At the WC level, trigonal MgHgTe₂ in P3m1 shows a lowest optical phonon at the zone centre (negative if imaginary) of 28.19 cm⁻¹.
According to MACE-MPA-0 (machine-learned potential), orthorhombic CoPd₃B₂ in Fmm2 has a lowest optical phonon at the zone centre (negative if imaginary) of -145.5 cm⁻¹.
According to LDA, BaCa2Sb2 in P-3m1 has a lowest optical phonon at the zone centre (negative if imaginary) of 72.95 cm⁻¹ and a mean electronic relative permittivity of 8.407.
According to PET-MAD-S 1.6 (machine-learned potential), tetragonal K₂TaNbO₆ in P4/mmm (+0.5% isotropic strain within the (110) plane) has a lowest optical phonon at the zone centre (negative if imaginary) of -195.0 cm⁻¹.